Q: What does DFT-r2SCAN give for Mg2Hf3N2 [R-3m]?
A: The magnetic moment per atom is 0.00 μB per atom.

Task: estimate the DFT-HSE06 result for orthorhombic HfTi2O6 (hafnium titanium oxide) [Fddd, no. 70].
Answer: computed minimum direct band gap 4.06 eV

Q: What does r2SCAN+rVV10 give for spinel Sc2MgSe4?
A: The modulus of rigidity is 23 GPa and the Young's modulus (Y) is 61 GPa.

Q: What does r2SCAN+rVV10 give for a (021)-oriented surface of orthorhombic K2Ba9Sn3O4 (potassium barium tin oxide) [Cmmm, no. 65]?
A: The specific surface energy is 0.60 J/m2.

Task: estimate the DFT-r2SCAN result for monoclinic ordered Ga0.5Al1.5O3 [P21/m, no. 11].
Answer: modulus of rigidity 103 GPa and Young's modulus (Y) 264 GPa

Task: estimate the r2SCAN+rVV10 result for CsPt3Ga4 [R-3m].
Answer: calculated density 9.50 g cm⁻³, decomposition energy ΔE_d (compound minus competing phases) 125 meV per atom, E_coh 4.36 eV atom⁻¹ and density of states at the Fermi level 0.38 per eV per atom

Q: What does r2SCAN+rVV10 give for orthorhombic LiMgVO4 (lithium magnesium vanadium oxide) [Cmcm, no. 63]?
A: The enthalpy of formation is -2.77 eV atom⁻¹.

Q: What does DFT-r2SCAN give for monoclinic ZrHf2ScC2N2 [P21/m, no. 11]?
A: The V/N is 12.1 Å³ per atom.

Q: What does DFT-r2SCAN give for tetragonal YBaHO2(001) [P4/mmm, no. 123]?
A: The specific surface energy is 0.52 J/m2.

Task: estimate the r2SCAN (on a learned potential's structures, which DFT didn't relax again where its forces were small, with any size correction from that potential's own relaxations) result for CuTaO3 [R-3c] (ion: O, by: vacancy, directions: 3) (remark: here with no correction for the supercell's size).
Answer: 3D O vacancy migration barrier 0.90 eV

Q: What does DFT-r2SCAN give for β-NbBiO4?
A: The enthalpy of formation is -2.30 eV atom⁻¹.

Task: estimate the DFT-r2SCAN result for Bi2Hg3OF10 [P1].
Answer: ε_elec from r2SCAN 3.63

Task: estimate the DFT-HSE06 result for tetragonal Gd2La2Si2O7S3 [I41/amd, no. 141].
Answer: computed minimum direct band gap 3.73 eV

Task: estimate the r2SCAN+rVV10 result for Ga2Al2Si11C11O6 [P3m1].
Answer: V/N 10.3 Å³ per atom

Task: estimate the r2SCAN+rVV10 result for MgGeP2 [I-42d].
Answer: bulk modulus 73 GPa

Task: estimate the DFT-r2SCAN result for tetragonal Pt2ThO4 (platinum thorium oxide) [I41/a, no. 88].
Answer: magnetic moment per atom 0.00 μB per atom